Calculated properties

## Cu3 K1 Ni5 [P6₃/mmc]
r2SCAN results
density: 6.43 g/cm³
energy above competing phases: 358 meV/atom
cohesive energy: 3.62 eV/atom
states at Fermi level: 1.07 per eV per atom

## Au1 F6 Ga1 Si1 [P1]
r2SCAN results
density: 4.79 g/cm³
energy above competing phases: 49 meV/atom
cohesive energy: 4.51 eV/atom
states at Fermi level: 0.05 per eV per atom